DFT results

compound & case & method & remark & energy of solution with monoclinic TaON as reactant and monoclinic HfO$_2$ as product [eV per Ta] \\
\hline
substrate-free HfO$_2$ film with a thickness of 6 cation layers, cut parallel to the (100) plane of the polar Pca21 crystal & polar axis c, 1×2 cell, bare, doped with 1 Ta for Hf and 1 N for O per 51 Å² cell, dopants in the middle layers & one-shot HSE06 on r²SCAN+rVV10 orbitals and geometries & not checked against measurements; the doped film is only metastable & 0.492 \\